Computed values

compound  symmetry  case  theory  remark  result
wurtzite AlN  P6$_{3}$mc  Ca$_{Al}$–B$_{Al}$ center, charge 0, spin 1/2, about Cs symmetry, nucleus: N with 1 B at 1.44 Å, 2 Al at 1.89 Å and 1 Ca at 2.25 Å, 3.36 Å from the atom with the most spin  PBEsol on HSE06 geometries  -  isotropic ¹⁴N hyperfine coupling a 1.05 MHz; axial ¹⁴N hyperfine coupling b (A∥ = a + 2b) 1.98 MHz; quadrupole coupling eQVzz/h of ¹⁴N 0.84 MHz; net spin on the atom (in its Voronoi cell) 0.038 electrons
α-Al$_{2}$O$_{3}$  R$\bar{3}$c  Hf$_{Al}$–Ga$_{Al}$ center, charge 0, spin 1/2, about C3 symmetry, nucleus: Hf with 6 O at 2.04 to 2.09 Å, part of the defect, 2.67 Å from the atom with the most spin  PBEsol on HSE06 geometries  hardly checked against measurements for such a metal; this charge is never the stable one; the orbital term is left out, and may be large; the isotropic part lacks core polarization  isotropic ¹⁷⁷Hf hyperfine coupling a 38.0 MHz; axial ¹⁷⁷Hf hyperfine coupling b (A∥ = a + 2b) 6.25 MHz
monoclinic Ga$_{2}$O$_{3}$  -  V$_{O}$–In$_{Ga}$ center, charge +1, spin 1/2, on the Ga site with 4 O at a mean 1.84 Å and the O site with 3 Ga at a mean 1.91 Å, about Cs symmetry, nucleus: O with 3 Ga at 1.85 to 1.90 Å, 3.37 Å from the atom with the most spin, mean of 2 alike  DD-PBE0 on HSE06 geometries  this charge is never the stable one  isotropic ¹⁷O hyperfine coupling a -17.3 MHz; axial ¹⁷O hyperfine coupling b (A∥ = a + 2b) -3.08 MHz; quadrupole coupling eQVzz/h of ¹⁷O 6.95 MHz; net spin on the atom (in its Voronoi cell) 0.024 electrons
monoclinic ZrO$_{2}$  -  O$_{i}$, overall spin moment 0 μB when the defect charge is +2, 1 μB when it is +1  DD-r2SCAN  a lower electronic state was found; one charge is never the lowest (negative U); the carrier changes its orbital on the way; the host also self-traps holes; such barriers missed their lab check, and real ones can be far lower  classical capture barrier from the configuration-coordinate curves (hole capture at charge +1) 0.10 eV
Ta2C  P-3m1  Re migration by the interstitial mechanism  RPBE on r2SCAN geometries  not checked against measurements  migration barrier (within the (001) plane) 2.72 eV; upper bound on the migration barrier (in all three dimensions) 3.50 eV; solution energy at the highest saddle (against bulk Re) 9.75 eV
amorphous mixed oxide of indium, gallium and zinc in the atomic proportions 2:1:2  -  In atom (bonded to 5 O at 2.11 to 2.26 Å), quenched, defect-free, sample ID 5  LAK on r2SCAN geometries  such values missed their lab check, which had only other elements; a learned potential made the glass  quadrupole coupling C_Q of ¹¹⁵In 242 MHz
α-quartz GeO$_{2}$  -  H$_{i}$–Al$_{Ge}$ center, most favourable atomic arrangement for each defect charge  HSE06 hybrid DFT  the supercell may bias an open shell's anisotropy; not checked against measurements  slope of the formation energy with tensile biaxial strain in the (001) plane (charge +1, Fermi level at the valence band top) 6 meV/%; slope of the formation energy with tensile strain under uniaxial stress along [100] (charge +1, Fermi level at the valence band top, minimum over orientations) -17 meV/%; slope of the formation energy with tensile strain under uniaxial stress along [100] (charge +1, Fermi level at the valence band top, maximum over orientations) 12 meV/%
hydroxylated monoclinic ($\bar{1}$11) HfO$_{2}$ with surface densities of 2.3 × 10¹⁴ cm⁻² terminal OH, 2.3 × 10¹⁴ cm⁻² bridging OH and 2.3 × 10¹⁴ cm⁻² H$_{2}$O  -  F atom (bonded to Mo; accepting an H bond from O) of intact adsorbed MoF6, at a coverage of 0.76/nm²  r2SCAN ΔSCF on r2SCAN+rVV10 geometries  not checked against measurements; a bond of the surface opens; less sure, as electrons probably drifted into a level that the hole pulls down  core-level F 1s binding-energy shift (relative to F bonded to Mo in gaseous MoF6) -3.00 eV; final-state (screening) part of the F 1s shift (relative to F bonded to Mo in gaseous MoF6) -1.62 eV